1. K2Ge2O5 in Pbcn, orthorhombic, NM calculation: r²SCAN+U+rVV10 formation enthalpy -1.94 eV atom⁻¹
2. Co-Ni compound Co8Ni in I4/mmm, tetragonal: DFT-r2SCAN magnetization M 1.73 μ_B/atom